{"formula": "orthorhombic Ru2WTa3 (001) surface", "sg": "Imma", "case": "6.7 Å thick layer", "xc": "GGA-PBEsol", "surface energy [J/m2]": 3.12}
{"formula": "tetragonal NiPd2Pt2Fe5 (110) surface", "sg": "P4mm", "case": "7.5 Å thick layer", "xc": "GGA-PBEsol", "surface energy [J/m2]": 2.39}
{"formula": "tetragonal Ga5Mn2Ti (100) surface", "sg": "I4/mmm", "case": "7.6 Å thick layer", "xc": "GGA-PBEsol", "surface energy [J/m2]": 1.64}
{"formula": "Cu3SbTe4", "sg": "I-42m", "case": "(100) surface, 15.1 Å film", "xc": "DFT-LDA", "remark": "doubtful: it includes the strain energy of another functional's geometry", "surface energy [J/m2]": 0.61}
{"formula": "Nb2Pd", "sg": "Fmmm", "case": "(100) surface, 3.6 Å film", "xc": "HISS+SOC", "remark": "doubtful: it includes the strain energy of another functional's geometry", "surface energy [J/m2]": 2.49}
{"formula": "HfTiSi2O8", "sg": "Immm", "case": "(001) surface, 9.6 Å film", "xc": "HISS", "remark": "doubtful: it includes the strain energy of another functional's geometry", "surface energy [J/m2]": 1.46}
{"formula": "monoclinic Zn2Au2Pd5 (001) surface", "sg": "C2/m", "case": "11.3 Å thick layer", "xc": "optB86b-vdW", "remark": "doubtful: it includes the strain energy of another functional's geometry", "surface energy [J/m2]": 1.65}
{"formula": "rhombohedral SnPb3S3Se (11-20) surface", "sg": "R3m", "case": "8.4 Å thick layer", "xc": "DFT-LDA", "remark": "doubtful: it includes the strain energy of another functional's geometry", "surface energy [J/m2]": 0.40}
{"formula": "orthorhombic Ga2NP (110) surface", "sg": "Pmc21", "case": "15.2 Å thick layer", "xc": "HISS", "remark": "doubtful: it includes the strain energy of another functional's geometry", "surface energy [J/m2]": 0.76}
{"formula": "Pd2PtGe2", "sg": "Cmc21", "case": "(100) surface, 3.8 Å film", "xc": "HSEsol", "remark": "doubtful: it includes the strain energy of another functional's geometry", "surface energy [J/m2]": 1.43}
{"formula": "rhombohedral palladium(II) selenide (11-20) surface", "sg": "R3m", "case": "21.2 Å thick layer", "xc": "r²SCAN", "surface energy [J/m2]": 0.47}
{"formula": "ZrIrCuAl", "sg": "F-43m", "case": "(110) surface, 8.9 Å film", "xc": "HSEsol", "remark": "doubtful: it includes the strain energy of another functional's geometry", "surface energy [J/m2]": 1.85}
{"formula": "Y4Al2O", "sg": "I4/mmm", "case": "(100) surface, 9.1 Å film", "xc": "GGA-PBEsol", "surface energy [J/m2]": 1.19}
{"formula": "rhombohedral BiCuSr (11-20) surface", "sg": "R3m", "case": "6.9 Å thick layer", "xc": "r²SCAN", "surface energy [J/m2]": 0.73}
{"formula": "tetragonal NiPtFeMo (100) surface", "sg": "I-4m2", "case": "3.6 Å thick layer", "xc": "r²SCAN", "remark": "doubtful", "surface energy [J/m2]": 2.47}
{"formula": "Gd2S3-type yttrium oxide (001) surface", "case": "12.8 Å thick layer", "experimental value": "Y2O3 (cubic, Ia-3): mean surface energy 1.66 J/m² (surface enthalpy)", "xc": "GGA-PBEsol", "surface energy [J/m2]": 1.94}